DFT results

V_O in an W(110)/m-HfO$_2$(010)/W(110) stack, mixed Hf/W site (1 Hf, 2 W), 1.7 Å from the electrode's outermost plane at interface 1, 9.4×10¹³ cm⁻² by r2SCAN meta-GGA (remark: one site in one model) → change in the electrode's Bader electron count caused by the defect 1.00, shortest cross-vacancy W-W distance 2.74 Å
reaction Ni(Cp)* + O* → Ni* + cyclo[CH(O)CHCHCHCH]* on Ni(111) by RPBE//rev-vdW-DF2 (remark: the path may rise further; only an estimate, as no saddle converged) → reaction barrier referenced to the separately adsorbed reactants 2.29 eV
carbon-bridged OSG (SiCOH) with bridging CH$_2$:O = 1:3 (model Si$_{32}$C$_{16}$O$_{48}$H$_{32}$), one CO2 molecule, at one cell's bottleneck, in a ring of 8 Si, 2 C and 6 O atoms, centred 2.06 Å from the nearest atom of the undisturbed glass, closest contact C to H 2.25 Å by transition-state theory on r²SCAN+rVV10 (remark: not checked against measurements; the glass is a bond-switching model; may hold only below about 10^4 Pa; uncertain by an order of magnitude or more; a real film may be far more permeable) → log10(P in mol/m/s/Pa) for the given cell, dilute-gas regime, 25 °C -25.6
AlN(0001)-(2×2):H with N adatoms, reaction SiH4(g) + H* → SiH3* + H2(g) (exchange with a surface group; the molecule's H atom bonds to the surface group's H atom, and the rest of the molecule stays on the surface) at a surface N adatom, 1.00 nm² simulation cell by rev-vdW-DF2//r²SCAN+rVV10 (remark: not checked against measurements; the product isn't quite the equation's) → activation energy of the reverse reaction starting from the adsorbed products 0.20 eV